- rhombohedral thallium hexafluoroantimonate [#148]: r²SCAN+rVV10 (remark: with a line 86% as strong at 265 cm⁻¹) phonon frequency ω of the strongest Raman-active mode with 120 < ω < 400 cm⁻¹ 284 cm⁻¹
- monoclinic aluminum triiodide [#14], window: 120 400: r²SCAN+rVV10 phonon frequency ω of the strongest Raman-active mode with 120 < ω < 400 cm⁻¹ 146 cm⁻¹, scattering efficiency S of the strongest band at Raman shifts from 120 to 400 cm⁻¹ 728.9 10⁻⁹ per cm and steradian, total Raman scattering efficiency in the 120–400 cm⁻¹ range (excluding LO modes) 783.6 10⁻⁹ per cm and steradian, integrated intensity of the strongest Raman peak between 120 and 400 cm⁻¹ relative to the whole spectrum 35 %, highest zone-centre vibrational wavenumber excluding the longitudinal-optical (LO) shift 408 cm⁻¹